Computed values

Crystal	System	Theory	Remark	Intrinsic coercive field from the path's steepest slope (forward) [MV/cm]	Intrinsic coercive field from the path's steepest slope (backward) [MV/cm]
polar Pca2₁ orthorhombic Hf0.5Zr0.5O2	(111) film at +1% biaxial strain, one quasi-random Hf16Zr16O64 cell, uniform polarization reversal with oxygen crossing the cation planes, through Pbcm	LDA	the same calculation in r2SCAN+rVV10 missed its lab check; real films switch at far lower fields	17.0	17.2
polar orthorhombic (Pca21) ZrO2 with Sc on 6.25% of the cation sites and compensating vacancies on 1.56% of the O sites	(001) film at 0% biaxial strain, one quasi-random Zr30Sc2O63 cell, uniform polarization reversal with oxygen crossing the cation planes, through Pbcm	PBEsol	the same calculation in r2SCAN+rVV10 missed its lab check; real films switch at far lower fields	15.3	15.1
Al-doped, O-deficient Pca2_1 Hf0.5Zr0.5O2 with Al on 6.25% of cation sites and O vacancies on 1.56% (charge-compensating) plus 3.12% (uncompensated) of the O sites	stress-free, one quasi-random Hf15Zr15Al2O61 cell, uniform polarization reversal through the tetragonal structure	r2SCAN	the same calculation in r2SCAN+rVV10 missed its lab check; real films switch at far lower fields	20.1	10.4
Ca,O-codoped wurtzite Al0.67Sc0.33N with 4.17% of the cation sites occupied by Ca and 4.17% of the anion sites by O	stress-free, one quasi-random Al30Sc16Ca2N46O2 cell, uniform polarization reversal through the layered hexagonal structure	PBEsol	the same calculation in r2SCAN+rVV10 missed its lab check; real films switch at far lower fields	8.5	9.4
polar Pca2₁ Hf0.5Zr0.5O2 containing Mg on 3.12% of cation sites together with compensating O-site vacancies on 1.56% of O sites	(001) film at -2% biaxial strain, one quasi-random Zr16Hf15MgO63 cell, uniform polarization reversal through the tetragonal structure	LDA	the same calculation in r2SCAN+rVV10 missed its lab check; real films switch at far lower fields	10.3	9.4
Y-doped wurtzite Al0.75Sc0.25N with Y on 8.33% of cation sites	(0001) film at 0% biaxial strain, one quasi-random Al32Sc12Y4N48 cell, uniform polarization reversal through the layered hexagonal structure	LDA	the same calculation in r2SCAN+rVV10 missed its lab check; real films switch at far lower fields	22.7	21.3
Sc-doped wurtzite GaN with Sc on 25% of cation sites	(0001) film at +1% biaxial strain, one quasi-random Ga36Sc12N48 cell, uniform polarization reversal through the layered hexagonal structure	r²SCAN+rVV10	this method missed its lab check; real films switch at far lower fields	26.6	26.8
polar o-HfO2 with 6.25% of the cations replaced by Ti	(111) film at +2% biaxial strain, one quasi-random Hf30Ti2O64 cell, uniform polarization reversal with the polar and spacer layers swapping roles	r2SCAN	the same calculation in r2SCAN+rVV10 missed its lab check; real films switch at far lower fields	6.8	6.8
Y-doped wurtzite Al0.75Sc0.25N with Y on 12.5% of cation sites	stress-free, one quasi-random Al30Sc12Y6N48 cell, uniform polarization reversal through the layered hexagonal structure	r2SCAN	the same calculation in r2SCAN+rVV10 missed its lab check; real films switch at far lower fields	16.1	16.2
polar orthorhombic (Pca21) HfO2 with Si on 6.25% of the cation sites	(001) film at -1% biaxial strain, one quasi-random Hf30Si2O64 cell, uniform polarization reversal with oxygen crossing the cation planes, through Pbcm	LDA	the same calculation in r2SCAN+rVV10 missed its lab check; real films switch at far lower fields	20.1	20.3
wurtzite GaN with Ca on 12.5% of the cation sites and Hf on 12.5% of the cation sites	stress-free, one quasi-random Ga36Ca6Hf6N48 cell, uniform polarization reversal through the layered hexagonal structure	LDA	the same calculation in r2SCAN+rVV10 missed its lab check; real films switch at far lower fields	23.1	23.5
scandium-doped wurtzite GaN, 50% of cation sites, column-ordered along the c direction	stress-free, Ga24Sc24N48 cell, uniform polarization reversal through the layered hexagonal structure	r²SCAN+rVV10	this method missed its lab check; real films switch at far lower fields	10.7	10.7
polar Pca2₁ Hf0.5Zr0.5O2 containing Ca on 3.12% of cation sites together with compensating O-site vacancies on 1.56% of O sites	(111) film at +1% biaxial strain, one quasi-random Zr16Hf15CaO63 cell, uniform polarization reversal with the polar and spacer layers swapping roles	PBEsol	the same calculation in r2SCAN+rVV10 missed its lab check; real films switch at far lower fields	9.7	9.9
polar Pca2₁ ZrO2 containing Co on 6.25% of cation sites together with compensating O-site vacancies on 3.12% of O sites	stress-free, one quasi-random Zr30Co2O62 cell, uniform polarization reversal with oxygen crossing the cation planes, through Pbcm	r²SCAN+rVV10	this method missed its lab check; real films switch at far lower fields	13.2	13.1
wurtzite GaN with B on 4.17% of the cation sites	(0001) film at -1% biaxial strain, one quasi-random Ga46B2N48 cell, uniform polarization reversal through the layered hexagonal structure	PBEsol	the same calculation in r2SCAN+rVV10 missed its lab check; real films switch at far lower fields	43.1	43.2
wurtzite Al0.67Sc0.33N with 2.08% Mg and 2.08% Hf on the cation sublattice	stress-free, one quasi-random Al30Sc16HfMgN48 cell, uniform polarization reversal through the layered hexagonal structure	r2SCAN	the same calculation in r2SCAN+rVV10 missed its lab check; real films switch at far lower fields	12.2	11.3